Calculated properties

compound & case & functional & remark & result \\
\hline
reaction Ir(CH2CHCHCH2)(Cp)* + O* → Ir(cyclo[CCHCHCHCH])(CH2CHCHCH2)* + OH* on Ir(100) & - & rev-vdW-DF2 & this method missed its lab check & transition-state energy relative to the separately adsorbed reactants 0.15 eV \\
an O vacancy with added F near the interface of SiO2 on Si(001) (model 3) & 0.4 Å into the amorphous SiO2 from interface 1 & TASK & one site in one model; shallow levels aren't counted; the passivant doesn't stay bonded at the defect; its rebonding leaves an atom further out short of a bond; its depth differs with its charge & charge state of lowest formation energy with EF at the silicon valence band edge 0.00 e; stable charge state with the Fermi level at the conduction band minimum of Si -1 e \\